| formula | case | method | distance from Mg to C (the 3 nearest C) [Å] | stretching force constant between Mg and C (the 3 nearest C) [eV/Å²] | distance from Mg to C (the 4th nearest C) [Å] | stretching force constant between Mg and C (the 4th nearest C) [eV/Å²] |
|---|---|---|---|---|---|---|
| 4H-SiC | Mg on the Si site, 4H polytype, quasicubic silicon site, -2 charge state | HSE06 | 2.06 | 7.9 | 2.08 | 7.0 |